formula & space group & theory & formation energy from the elements [eV per atom] \\
\hline
ZnHg$_2$MgSe$_4$ & No. 82 & r2SCAN+rVV10 & -0.67 \\